Computed values

Compound & Space group & System & Method & Remark & Result \\
\hline
4H-SiC & P63mc & vacancy on C's site, 4H polytype, hexagonal (h) C site, charge +2, no free-carrier scattering, averaged over directions & r²SCAN + T-matrix and Boltzmann transport & this method missed its lab check on dopants that give free carriers; the defect's scattering is probably a little low; rough, as it's largely extrapolated to long waves; a lower structure may have been missed; this charge state may not be the stable one & lattice thermal conductivity (LTC) with 1 × 10^21 defects/cm^3 at T = 300 K 75.1 W/mK \\
ZnInGaO4 & R3m & W on Zn's site, ordered model, charge +4, no free-carrier scattering, averaged over directions & HSE06 (partly with r²SCAN force constants) + T-matrix and Boltzmann transport & the same calculation in r2SCAN missed its lab check on dopants that give free carriers; the defect's scattering is probably a little low; the real, disordered material conducts heat much less well & phonon thermal conductivity at 300 K and a defect density of 1 × 10¹⁷ cm⁻³ 25.4 W/mK; phonon thermal conductivity at 300 K and a defect density of 1 × 10¹⁸ cm⁻³ 25.1 W/mK; lattice thermal conductivity (LTC) with 1 × 10^19 defects/cm^3 at T = 300 K 22.8 W/mK; κ$_L$ at 300 K with 1 × 10²⁰ defects/cm³ 15.4 W/mK; lattice thermal conductivity (LTC) with 1 × 10^21 defects/cm^3 at T = 300 K 7.34 W/mK \\
alpha-gallia & - & O-site C (C$_{\mathrm{O}}$), 1E20 defects/cm3 of charge +4, C shifted off its lattice site (interstitial-like, adjacent vacancy), no phonon scattering by carriers, direction-averaged & HSE06 (partly with r²SCAN force constants) + T-matrix and Boltzmann transport & the same calculation in r2SCAN missed its lab check on dopants that give free carriers & κ$_{lat}$ at 300 K with the defects modeled as pure mass disorder 14.7 W/mK \\
zinc-blende gallium monoarsenide & - & As-site H (H$_{\mathrm{As}}$), charge state +2, off-center H, free-carrier scattering neglected, defect concentration 1×10²⁰ cm⁻³ & PBEsol (partly with r²SCAN force constants) + T-matrix and Boltzmann transport & the same calculation in r2SCAN missed its lab check on dopants that give free carriers; the defect's scattering is probably a little low; rough, as an atom is too loosely held to be harmonic & lattice thermal conductivity κ$_L$ at 300 K including only the force-constant perturbation of the defect 11.5 W/mK \\
rock-salt magnesium monoxide & - & B at an interstitial site (B$_{\mathrm{i}}$), +3 charge state, excluding phonon scattering by free carriers & r²SCAN + T-matrix and Boltzmann transport & this method missed its lab check on dopants that give free carriers; the defect's scattering is probably a little low & phonon thermal conductivity at 300 K and a defect density of 1 × 10¹⁷ cm⁻³ 53.7 W/mK; phonon thermal conductivity at 300 K and a defect density of 1 × 10¹⁸ cm⁻³ 53.4 W/mK; lattice thermal conductivity (LTC) with 1 × 10^19 defects/cm^3 at T = 300 K 50.5 W/mK; κ$_L$ at 300 K with 1 × 10²⁰ defects/cm³ 35.6 W/mK; lattice thermal conductivity (LTC) with 1 × 10^21 defects/cm^3 at T = 300 K 16.1 W/mK \\
diamond cubic elemental silicon & Fd$\bar{3}$m, No. 227 & substitutional Te dopant (Te$_{\mathrm{Si}}$), q = +1, 1 unpaired spin, defect density 1e20 cm⁻³, without phonon-carrier scattering & HSE06 (partly with r²SCAN force constants) + T-matrix and Boltzmann transport & the same calculation in r2SCAN missed its lab check on dopants that give free carriers; leaves out scattering by the defect's spin or reorientation; from a small supercell, whose images affect the defect strongly & lattice thermal conductivity at 300 K with a boundary scattering length of 20 nm 13.2 W/mK; lattice thermal conductivity at 300 K with a boundary scattering length of 100 nm 23.4 W/mK; lattice thermal conductivity at 300 K with a boundary scattering length of 1000 nm 33.1 W/mK \\
boron nitride & F$\bar{4}$3m, No. 216 & B-site Ni (Ni$_{\mathrm{B}}$), charge state 0, 3 unpaired spins, defect concentration 1e20 cm⁻³ & HSE06 (partly with r²SCAN force constants) + T-matrix and Boltzmann transport & the same calculation in r2SCAN missed its lab check; leaves out scattering by the defect's spin or reorientation; from a small supercell, whose images affect the defect strongly & κ$_{lat}$ at 300 K with the defects modeled as pure mass disorder 401 W/mK; lattice thermal conductivity κ$_L$ at 300 K including only the force-constant perturbation of the defect 554 W/mK \\
wurtzite aluminium nitride & P6$_3$mc, No. 186 & Al-site Sb (Sb$_{\mathrm{Al}}$), defect charge +2, conc. 1E20 cm-3, w/o free-carrier scattering, directional avg. & r²SCAN + T-matrix and Boltzmann transport & this method missed its lab check on dopants that give free carriers; the defect's scattering is probably a little low & lattice thermal conductivity κ$_L$ at 300 K including only the force-constant perturbation of the defect 262 W/mK \\
carbon & Fd$\bar{3}$m, No. 227 & substitutional Cd dopant (Cd$_{\mathrm{C}}$), -2 charge state, excluding phonon scattering by free carriers & r²SCAN + T-matrix and Boltzmann transport & this method missed its lab check on dopants that give free carriers & phonon thermal conductivity at 300 K and a defect density of 1 × 10¹⁷ cm⁻³ 2310 W/mK; phonon thermal conductivity at 300 K and a defect density of 1 × 10¹⁸ cm⁻³ 2140 W/mK; lattice thermal conductivity (LTC) with 1 × 10^19 defects/cm^3 at T = 300 K 1440 W/mK; κ$_L$ at 300 K with 1 × 10²⁰ defects/cm³ 454 W/mK \\
zinc-blende gallium monophosphide & F$\bar{4}$3m, No. 216 & Ga-site Na (Na$_{\mathrm{Ga}}$), charge state -2, free-carrier scattering neglected, defect concentration 1 × 10²⁰ cm⁻³ & r²SCAN + T-matrix and Boltzmann transport & this method missed its lab check on dopants that give free carriers & κ$_{lat}$ at 300 K with the defects modeled as pure mass disorder 76.2 W/mK \\
alpha-aluminium oxide & - & Al-site Re (Re$_{\mathrm{Al}}$), orientation-averaged, defect charge +1, spin moment 3 μ$_B$, concentration 1·10²⁰ cm⁻³, neglecting scattering by free electrons and holes & HSE06 (partly with r²SCAN force constants) + T-matrix and Boltzmann transport & the same calculation in r2SCAN missed its lab check on dopants that give free carriers; the defect's scattering is probably a little low; leaves out scattering by the defect's spin or reorientation; may not be converged in the phonon mesh & lattice thermal conductivity κ$_L$ at 300 K including only the force-constant perturbation of the defect 34.1 W/mK \\
zinc-blende GaSb & F-43m & P on Ga's site, neutral, 1e20 defects/cm³ & r²SCAN + T-matrix and Boltzmann transport & this method missed its lab check; rough, as its electronic state depends on the k-points & κ$_{lat}$ at 300 K with the defects modeled as pure mass disorder 33.5 W/mK; lattice thermal conductivity κ$_L$ at 300 K including only the force-constant perturbation of the defect 12.0 W/mK \\
β-trisilicon tetranitride & - & directionally averaged & HSE06 (partly with r²SCAN force constants) + Boltzmann transport (3- and 4-phonon and isotope scattering) & the same calculation in r2SCAN missed its lab check; this method makes the pure crystal's conductivity far too high & lattice thermal conductivity at 300 K with a boundary scattering length of 20 nm 25.2 W/mK; lattice thermal conductivity at 300 K with a boundary scattering length of 100 nm 67.0 W/mK; lattice thermal conductivity at 300 K with a boundary scattering length of 1000 nm 144 W/mK \\
wurtzite gallium mononitride & P6$_3$mc, No. 186 & Ga-site Ba (Ba$_{\mathrm{Ga}}$), defect charge -1, conc. 1E20 cm-3, w/o free-carrier scattering, directional avg. & HSE06 (partly with r²SCAN force constants) + T-matrix and Boltzmann transport & the same calculation in r2SCAN missed its lab check on dopants that give free carriers; from a small supercell, whose images affect the defect strongly & κ$_{lat}$ at 300 K with the defects modeled as pure mass disorder 147 W/mK \\
c-indium sesquioxide & - & B at an interstitial site (B$_{\mathrm{i}}$), charge state +3, free-carrier scattering neglected, defect concentration 1 × 10²⁰ cm⁻³ & HSE06 (partly with r²SCAN force constants) + T-matrix and Boltzmann transport & the same calculation in r2SCAN missed its lab check on dopants that give free carriers; the defect's scattering is probably a little low & lattice thermal conductivity at 300 K with a boundary scattering length of 20 nm 3.08 W/mK; lattice thermal conductivity at 300 K with a boundary scattering length of 100 nm 4.62 W/mK; lattice thermal conductivity at 300 K with a boundary scattering length of 1000 nm 7.40 W/mK \\